Simulation summary

## clean C54-TiSi2(001), reaction Ru(tmm)(CO)3 → Ru(tmm)(CO)2* + CO* (Ru(tmm)(CO)3 = tricarbonyl(trimethylenemethane)ruthenium) at a full inhibitor layer of butylphosphonic acid (bound by BuPO3H2 → PC4H10O3* + H*; 3.8 per nm²), less one molecule per cell,, A = 1.57 nm² per cell
optB88-vdW//r2SCAN+rVV10 results
remark: not checked against measurements; a surface atom is drawn up, over an unknown barrier; the slab has a lower form
reaction energy (from the separated reactants to the adsorbed products): -0.12 eV

## MoO2F2 adsorbed on Mo(110)
detailed balance with unit sticking on rev-vdW-DF2 results
remark: this method missed its lab check on binding energies
log10 of the desorption rate constant in s⁻¹ (200 °C): -24.8
log10 of the desorption rate constant in s⁻¹ (300 °C): -17.4
log10 of the desorption rate constant in s⁻¹ (400 °C): -12.2

## amorphous SiO2 with 4.1 OH/nm², band of the Si-O stretch of OH bonded to Si (mixed with the motion of the slab's own bonds; the lower in wavenumber of 2 such; 2 modes per cell) at the reacting site after the step O-H* + O-HfCl3* → (O)2HfCl2* + HCl (earlier: HfCl4 binds at O-H and loses Cl as HCl), in-plane cell area of 1.5 nm²
DFT (PBEsol) results
remark: not checked against measurements; one small patch, and a learned potential made the glass; the product may have lower forms; rough, from few k-points
infrared intensity (per cell, summed over both in-plane directions): 190 km/mol

## Al3Nb [I4/mmm], Ni on Al's site, the 2b Al site, D022 structure
DFT (PBEsol) results
remark: it's magnetic in only some functionals
local magnetic moment of the Ni defect atom along the cell's: 0.00 μB